Calculated properties

According to PBE+D3(BJ), Ga3Sb2As in #44 has a K0 of 55 GPa.
According to r2SCAN, YNiSb in F-43m has a K0 of 98 GPa.
According to PET-OMat-S (machine-learned potential), Be12Hf in I4/mmm has a K0 of 121 GPa.
At the PET-OMat-S (machine-learned potential) level, L12 Au3Pd in #221 shows a K0 of 143 GPa.
At the r2SCAN level, Si7Ge in #215 (with the lattice vectors of SnSi7) shows a K0 of 71 GPa.
According to optB88-vdW, InBPSb in #160 (at 3 GPa) has a K0 of 81 GPa.
At the MACE-MPA-0 (machine-learned potential) level, CaNi2Se4 in Fd-3m shows a K0 of 61 GPa.
At the PET-OMAD-S (machine-learned potential) level, Pb2STe in #166 shows a K0 of 48 GPa.
According to PET-OMAD-S+D3(BJ) (machine-learned potential), ScPS2Te2 in #5 has a K0 of 28 GPa.
At the PET-OMat-S (machine-learned potential) level, HgMg3Se2Te2 in #47 shows a K0 of 50 GPa.
According to PBE, LiPO2 in R-3m has a K0 of 108 GPa.
At the PBE level, purple plague (Al2Au) in #225 shows a K0 of 105 GPa.
At the MACE-MPA-0 (machine-learned potential) level, Zr2Hf3N5 in #166 shows a K0 of 263 GPa.
At the MACE-MPA-0 (machine-learned potential) level, Sc3HfN4 in #221 shows a K0 of 223 GPa.
At the LAK level, wurtzite AlP in P63mc shows a K0 of 90 GPa. As measured, AlP (F-43m) has a bulk modulus of 95 GPa.
At the PBEsol level, Zn2MgS2Se in #156 shows a K0 of 66 GPa.
At the MACE-MPA-0 (machine-learned potential) level, GeSiO3 in #221 shows a K0 of 246 GPa.
According to LDA, L12 Al3Sc has a K0 of 93 GPa. When Al3Sc (Pm-3m) is measured, the bulk modulus is 99 GPa (L1_2, 298 K).
At the PBE+D3(BJ) level, trigonal Te in #154 shows a K0 of 37 GPa. In the lab, Te (P3221) shows a bulk modulus of 23 GPa (298 K, isothermal).
At the SevenNet-0 (machine-learned potential) level, GeHf5N8 in #6 shows a K0 of 120 GPa.
According to MACE-MPA-0 (machine-learned potential), SnZr2GeO8 in #121 has a K0 of 205 GPa.
At the vdW-DF-cx level, Nb2SrBaO6 in #225 shows a K0 of 186 GPa.
At the PET-OMAD-S+D3(BJ) (machine-learned potential) level, AlIn2As3 in #21 shows a K0 of 63 GPa.
At the SevenNet-l3i5 (machine-learned potential) level, TaWGa6 in C2/m shows a K0 of 139 GPa.
At the PBE level, Zn2Hg3MgS6 in #156 shows a K0 of 56 GPa.
At the MACE-MPA-0 (machine-learned potential) level, Cd4S2SeTe in #12 shows a K0 of 53 GPa.
At the MACE-MPA-0 (machine-learned potential) level, PtTa4C4Sn in P3m1 shows a K0 of 124 GPa.
At the LAK level, Mo in Im-3m shows a K0 of 242 GPa. In the lab, Mo (Im-3m) shows a bulk modulus of 272 GPa.
At the PET-OMat-S (machine-learned potential) level, RuCo3GeSi3 in R3 shows a K0 of 196 GPa.
According to PBEsol, CdSn2SeTe2 in #156 has a K0 of 53 GPa.
According to PET-OMAD-S (machine-learned potential), In3GaN4 in Pm-3m has a K0 of 179 GPa.
At the LAK level, bcc W shows a K0 of 307 GPa. Measurements on it find a bulk modulus of 311.5 GPa.